Computed values

At the HSE06 hybrid DFT level, Mg at the In position neighboring Sn at the In position in bixbyite diindium trioxide (space group Ia-3, cubic) (charge +1, spin 1/2, on the In site with 6 O at a mean 2.18 Å and the In site with 6 O at a mean 2.19 Å, about C1 symmetry, nucleus: In with 6 O at 2.13 to 2.27 Å, 4.64 Å from the atom with the most spin) shows a ¹¹⁵In nuclear quadrupole coupling constant of 89.7 MHz, a ηQ of 0.82, a spin density integrated over the atom's Voronoi cell of 0.001 electrons, an atomic s spin population ρs (PAW sphere) of -0.002 electrons and a d-orbital spin population in the atom's PAW sphere of 0.003 electrons.

At the HSE06 hybrid DFT level, Li at the Zn position neighboring a F interstitial in indium gallium zinc oxide (space group P2/m, monoclinic) (Ga and Zn ordered in rows, charge +1, spin 3/2, about C1 symmetry, nucleus: In with 6 O at 2.15 to 2.25 Å, 5.08 Å from the atom with the most spin) shows a ¹¹⁵In nuclear quadrupole coupling constant of 198 MHz, a ηQ of 0.62 and a spin density integrated over the atom's Voronoi cell of -0.001 electrons.